First-principles data

Within DFT-r2SCAN, CrPt6Sb (P4/mmm) is found to have a log moment slope with log volume of 0.44 and a hydrostatic bulk modulus of 219 GPa.

Within DFT-r2SCAN, La2Rh (R-3m) is found to have a log moment slope with log volume of -0.90 and a hydrostatic bulk modulus of 20.0 GPa.

ZrCo3Si2 (C2/m) was studied in DFT-r2SCAN, where its log moment slope with log volume equals 10.6 and its hydrostatic bulk modulus equals 176 GPa.

Sc5VN6 (C2/m) was studied in DFT-r2SCAN, where its log moment slope with log volume equals 1.21 and its hydrostatic bulk modulus equals 213 GPa.

Within DFT-r2SCAN, Y4ZrIn5 (P4/mmm) is found to have a log moment slope with log volume of 0.30 and a hydrostatic bulk modulus of 66.7 GPa.

Within DFT-r2SCAN, MnNi6In (P4/mmm) is found to have a log moment slope with log volume of 0.89 and a hydrostatic bulk modulus of 176 GPa.

CoPdGa2 (P4/mmm) was studied in DFT-r2SCAN, where its log moment slope with log volume equals 1.41 and its hydrostatic bulk modulus equals 167 GPa.

Within DFT-r2SCAN, YTiAl4 (F-43m) is found to have a log moment slope with log volume of 1.52 and a hydrostatic bulk modulus of 96.0 GPa.